tetragonal YNiZnGa₂ (I4̄m2); r²SCAN; magnitude of the Ga quadrupole coupling constant: 12.8 MHz; highest Ga NQR frequency: 7.30 MHz
AgSc(SeO4)2 (C2/m); r²SCAN; number of 2p electrons per oxygen atom in filled states: 4.9; band center ε_2p − E_VBM of occupied O states: -3.72 eV